Calculated properties

According to B3LYP, inverse perovskite Ba$_3$OPb (Pm$\bar{3}$m, #221) (-0.8% (001) biaxial strain) has a calculated minimum direct band gap of 0.536 eV. At the r²SCAN level, HgAlGaSe4 (I-4) shows a calculated minimum direct band gap of 1.790 eV. According to PBEsol, O$_6$PbSrTi$_2$ (Fm$\bar{3}$m, #225) has a minimum optical phonon frequency ω$_{min}$ at the Γ point (imaginary modes negative) of -115.7 cm⁻¹, a one-third of the trace of the high-frequency dielectric tensor of 7.492, a directionally averaged long-wavelength refractive index of 2.737 and a birefringence Δn (n$_e$ − n$_o$) of 0.000. In experiments on Pb0.5Sr0.5TiO3 (alloy), the refractive index is 2.27 (film, at 532 nm). At the MACE-MPA-0 (machine-learned potential) level, Ge$_3$Ni$_8$Si (Pmm2, #25) shows a V/N of 11.6 Å³/atom. At the r²SCAN+rVV10 level, WMo3STe7 (Pm) shows a formation energy from the elements of -0.28 eV per atom. At the PBEsol level, GaCrP (P-62m) (+0.8% uniaxial strain along [1-100]) shows a mean density of states in a window of roughly ±0.2 eV centred on E$_F$ of 0.787 states/eV per atom, a degree of spin polarisation around E$_F$ of -3.49 %, a maximum spin magnetic moment on a single atom of 0.579 Bohr magnetons, a ΔE vs. the undeformed cell of 0.126 meV per atom and a uniaxial normal stress (compression negative) of 0.165 GPa. According to PBEsol, NiPtSi$_2$ (Pm, #6) (applied [100]–[010] shear of +1.5%) has a calculated energy band gap of 0.00 eV. At the PBE+D3(BJ) level, GeMg$_2$O$_6$Sn (R3, #146) (-1% (11$\bar{2}$0) biaxial strain) shows a ΔE vs. the undeformed cell of 2.095 meV per atom and a mean in-plane stress (negative in compression) of -3.159 GPa.